Simulation summary

## Ga$_{3}$Mn$_{2}$Ti [No. 65], (1 0 0) face, 5.7 Å film
PBEsol+DMFT results
largest lasting moment of a d shell in the paramagnet: 3.181 μB
largest instantaneous moment of a d shell: 3.409 μB